{"formula": "Mo", "sg": "#229", "case": "freestanding 1.78-nm-thick (110)-oriented thin film, d = 8 ML, current parallel to [001], T = 300 K", "xc": "RPBE on rescaled r2SCAN geometries", "remark": "not checked against measurements", "ballistic conductance per width [G₀/nm]": 31.2, "ballistic conductance per cross-sectional area [×10¹⁵ S/m²]": 1.35, "ratio to the bulk's ballistic conductance per area": 1.08, "ratio to the bulk's conductivity (at the same constant relaxation time)": 0.933}
{"formula": "ordered Hf0.5Zr0.5O2", "sg": "#2", "case": "Ti interstitial (Ti_i), atomically ordered alloy", "xc": "r2SCAN with HSE06 band edges", "remark": "a lower state may be missing; an unsure finite-size correction", "zero phonon line (electron capture at charge +4) [eV]": 2.95, "relaxation energy (electron capture at charge +4) [eV]": 1.15, "mean phonon energy (electron capture at charge +4) [meV]": 64, "lower bound on the Huang Rhys factor (electron capture at charge +4)": 17.9, "classical barrier to nonradiative capture (electron capture at charge +4) [eV]": 0.70, "emission width at 300 K (electron capture at charge +4) [eV]": 0.70}
{"formula": "thermal ALD of Rh on Rh(111) using RhCl3 and N2H4", "case": "doses: 10 Pa for 2 s then 100 Pa for 10 s, with 5 s purges", "xc": "a mean-field microkinetic model on rev-vdW-DF2 (worse than guessing on published processes)", "remark": "this model missed its lab check; by-products leave only because the model's crowding weakens their binding; near this end, growth may be false, as a reactant would probably just condense", "lowest temperature of the ALD window (scanned from 50 to 400 °C) [°C]": 175, "highest temperature of the ALD window (scanned from 50 to 400 °C) [°C]": 275}
{"formula": "amorphous InGaZnO_x (In/Ga/Zn molar ratio 2/1/1)", "case": "O atom (bonded to 2 In and 2 Ga; 2.60 Å from the defect) at an O vacancy (charge 0; the missing O was bonded to 2 Ga and 1 Zn; nearest metals Zn at 1.5 Å, Ga at 1.6 Å, Ga at 2.3 Å, Ga at 2.5 Å and Ga at 3.4 Å)", "xc": "r²SCAN", "remark": "not checked against measurements; a learned potential made the glass; with the core hole its sign may differ", "initial-state O 1s binding-energy shift (relative to its element's mean in the defect-free film) [eV]": 0.33, "initial-state O 1s binding-energy shift (relative to the same atom without the defect) [eV]": 0.07}
{"formula": "hydroxylated monoclinic HfO2(-111), with 2.3 terminal OH and 2.3 bridging OH per nm²", "case": "reaction O-H* + AlCl3 → O-AlCl2* + HCl (first ligand exchange), computational cell spanning 1.31 nm^2", "xc": "r2SCAN+rVV10", "calculated gap of the thin slab with its surface states (before the step) [eV]": 4.84}
{"formula": "aqueous-phase scission of the Si-C linkage by F⁻ in the SiF3-CH3 cluster representing a low-κ organosilicate dielectric", "case": "explicit solvation by 4 further H2O, 1 mol dm⁻³ etchant, by an associative mechanism", "xc": "DLPNO-CCSD(T)/CBS//B3LYP-D4 plus ωB97M-V/SMD solvation", "remark": "this method missed its lab check; the change with temperature is unreliable", "log10 of the Eyring rate per bond in s⁻¹ (80 °C, 1 mol/L of etchant)": -7.7}
{"formula": "amorphous InGaZnO_x (In/Ga/Zn molar ratio 1/3/2)", "case": "Ga atom (neighbours O at 1.82, 1.83 and 1.86 Å; nearest metal Ga at 3.03 Å; 1.84 Å from the defect) with the most spin in its sphere at an O vacancy (charge +1; the missing O was bonded to 3 Ga; nearest metals Ga at 1.7 Å, Ga at 1.8 Å, Ga at 1.9 Å, Zn at 3.5 Å and Zn at 3.5 Å)", "xc": "r²SCAN", "remark": "a learned potential made the glass; this form is never the stable one in HSE06", "net s spin on the atom (in its PAW sphere) [electrons]": 0.055, "net p spin on the atom (in its PAW sphere) [electrons]": 0.088, "net d spin on the atom (in its PAW sphere) [electrons]": 0.010}
{"formula": "dissociation of SF3 into SF2 and F in the gas phase", "xc": "CCSD(T)//ωB97X-D3(BJ)", "remark": "not checked against measurements", "bond dissociation energy at 0 K [eV]": 2.34}
{"formula": "amorphous Al2O3 with 7.2×10¹⁴ OH/cm²", "case": "reaction Hthd → thd* + H* (by O-H scission; Hthd = 2,2,6,6-tetramethyl-3,5-heptanedione (enol)), 2.22 nm² periodic slab model", "xc": "optB88-vdW//r2SCAN+rVV10", "remark": "r2SCAN+rVV10 missed its lab check on barriers; one patch of a glass that a learned potential made; the slab has a lower form", "activation barrier (from the adsorbed state) [eV]": 0.90, "transition-state energy (relative to the separated reactants) [eV]": -0.73}
{"formula": "Ag substituting for one Ru atom at a depth of 2.2 Å in Ru/Si-terminated RuSi(110) (CsCl structure)", "xc": "BEEF-vdW on rescaled rev-vdW-DF2 geometries", "remark": "the same calculation in rev-vdW-DF2 missed its lab check on pure metals; reference state: run without spin, though it may be magnetic", "segregation energy (from the like site 4.2 Å deep, negative if this site is favored) [eV]": -0.63}
{"formula": "gallium zinc oxide (amorphous, 1 Ga per 2 Zn)", "case": "O atom (bonded to 1 Ga and 2 Zn at 1.86 to 1.93 Å), sample 2, generated by quenching, no defect introduced", "xc": "LAK on r2SCAN geometries", "remark": "such values missed their lab check; a learned potential made the glass", "quadrupole coupling C_Q of ¹⁷O [MHz]": 3.50}
{"formula": "hydroxylated (0001) face of hexagonal La2O3 at an areal OH density of 10.0 nm⁻²", "case": "reaction O-H* + HfCl4 → O-HfCl3* + HCl, 1.20 nm² periodic slab model", "xc": "HSE06-D3(BJ)//r2SCAN+rVV10", "remark": "r2SCAN+rVV10 missed its lab check on barriers; a higher saddle may lie on the way; includes a rearrangement of the surface; other bonds change too; the saddle may be that of another motion; the slab has a lower form; the surface has many forms, and lower ones may exist", "activation barrier (from the adsorbed state) [eV]": 1.51}
{"formula": "amorphous InGaZnO_x (In/Ga/Zn molar ratio 2/1/3)", "case": "O atom (bonded to 2 In and 1 Ga at 1.85 to 2.14 Å), sample 2, generated by quenching, no defect introduced", "xc": "r²SCAN", "remark": "such values missed their lab check; a learned potential made the glass", "quadrupole coupling C_Q of ¹⁷O [MHz]": 4.49, "field-gradient asymmetry η": 0.57}
{"formula": "(0001) face of ruthenium with 25% of its hcp hollows filled by oxygen in a 2×2 superstructure", "case": "Hf atom (bonded to H and 12 C) of intact adsorbed HfCp2Me2, surface coverage 0.99 nm⁻²", "xc": "r2SCAN on r2SCAN+rVV10 geometries", "remark": "at best metastable, as a reacted form is lower", "Bader charge of Hf (ground state) [e]": 2.11, "Bader charge of Hf (with the core hole, counting its charge) [e]": 1.85, "adsorbate's gain of Bader electrons with the core hole (which overstates the charge transfer)": 0.85}
{"formula": "In-substituted polar orthorhombic HfO2 with In on 6.25% of cation sites and 1.56% of the O sites vacant to compensate it", "case": "(001)-oriented film at -2% biaxial strain, single Hf30In2O63 special quasirandom structure", "xc": "r2SCAN+rVV10", "mean Bader charge of In [e]": 2.01, "mean Bader charge of Hf [e]": 2.72, "mean Bader charge of O [e]": -1.36}
{"formula": "monolayer PtSe2 on a polar monolayer of α-In2Se3-type Ga2Se3", "case": "1×1 on 1×1 cells, the polar layer strained to fit, the polar layer's dipole towards PtSe2, which lies on its fourfold side", "xc": "r2SCAN+rVV10", "remark": "not checked against measurements", "interlayer binding energy [meV/Å²]": 17.05, "interlayer spacing between the facing atomic planes [Å]": 3.180, "electrostatic potential step (vacuum above minus below) [V]": 1.117, "electron transfer from the polar layer to PtSe2 [×10¹² cm⁻²]": 6.19}
{"formula": "reaction [Cu(OH)2(H2O)3](aq) ⇌ [Cu(OH)3(H2O)2]⁻(aq) + H⁺(aq)", "xc": "PBE0-D3(BJ)/SMD//B3LYP-D4 with 12 explicit outer waters", "remark": "the same calculation in ωB97M-V/SMD missed its lab check; the method's mean absolute error on like measurements is 2.2 log units", "pKa at 25 °C": 8.5}
{"formula": "GaN(0001) with 1.0 × 10¹⁴ HF/cm² adsorbed on an initial termination of 75% Ga–OH and 25% Ga–H2O", "case": "removal of one surface atom as NH3(g), in-plane supercell area: 1.05 nm2", "xc": "RPBE//r2SCAN+rVV10", "remark": "not checked against measurements; an upper bound; the polar slab has an unscreened field; the starting surface has a lower form", "removal energy (at the easiest site found, with any ligands taken from the surface) [eV]": 0.74}
{"formula": "4H-SiC (P63mc) with Bi on 6.25% of the C sites (3.0×10²¹ cm⁻³)", "case": "periodic array of neutral dopants, site beside 4 Si (hexagonal), at the undoped r2SCAN lattice, site symmetry 3m, no spin-orbit coupling", "xc": "r²SCAN", "remark": "not checked against measurements; another form is close in energy, and other methods may prefer it", "magnetic moment per dopant [μB]": 0.51, "magnetic moment on Bi [μB]": 0.11, "magnetic moment on Bi's neighbors [μB]": 0.07}
{"formula": "4H-CSi", "case": "C self-interstitial (C_i), total magnetic moment 2 μB for q = 0 and 1 μB for q = -1, metastable configuration at q = -1", "xc": "HSE", "remark": "the spin is unsure", "mass-weighted displacement ΔQ between the charge states (0/-1) [amu^½ Å]": 0.67, "largest displacement of an atom between the charge states (0/-1) [Å]": 0.07}
{"formula": "BTa", "sg": "#63", "case": "(001)-oriented single crystal, current direction [100], completely diffuse boundary scattering at the surfaces", "xc": "r2SCAN + a Boltzmann size-effect model", "remark": "not checked against measurements; its bulk resistivity comes from a calculation that missed its lab check", "thin-film resistivity at 295 K (5 nm thick) [μΩ cm]": 34.6, "thin-film resistivity at 295 K (10 nm thick) [μΩ cm]": 24.0, "thin-film resistivity at 295 K (20 nm thick) [μΩ cm]": 17.9}
{"formula": "surface-bound HF on aluminum-terminated Al3Ti(110)", "xc": "rev-vdW-DF2", "remark": "this method missed its lab check on binding energies", "harmonic free energy of adsorption at 10 Pa (200 °C) [eV]": 0.62, "harmonic free energy of adsorption at 10 Pa (300 °C) [eV]": 0.79, "harmonic free energy of adsorption at 10 Pa (400 °C) [eV]": 0.97}
{"formula": "alpha-quartz O2Si", "sg": "#154", "case": "vacancy–S complex (V_Si–S_O), charge -2, atom: S with 1 O at 1.71 Å and 1 Si at 2.13 Å, part of the defect", "xc": "r2SCAN ΔSCF", "remark": "such values missed their lab check, which had only other elements", "core-level S 2p binding-energy shift (relative to S on O's site at charge 0) [eV]": -0.93, "initial-state part of the S 2p shift (relative to S on O's site at charge 0) [eV]": -0.87, "final-state (screening) part of the S 2p shift (relative to S on O's site at charge 0) [eV]": -0.06}
{"formula": "interstitial N at the coincidence interface of Al-terminated θ-CuAl2(001) with two sheets of graphene", "case": "one solute atom per 1.08 nm², matched at 3:20 surface cells, rotated by 15°, graphene strained by 3.5% and -0.4%", "xc": "r2SCAN+rVV10", "remark": "not checked against measurements; an idealized interface, with no sites tried inside the graphene; may not be fully relaxed", "free-surface segregation energy from an interstitial site in bulk CuAl2 (negative if bound) (solute on the CuAl2 fracture surface) [eV]": -0.05}